First-principles data

DFT-r2SCAN predicts that an O vacancy in amorphous InGaZnO4 (cooled at 270 K/ps) (mean over O sites bonded to 2 In + 1 Ga) (remark: a learned potential made the glass; not checked against measurements) has an energy relative to the average O site, charge +2 of 0.04 eV.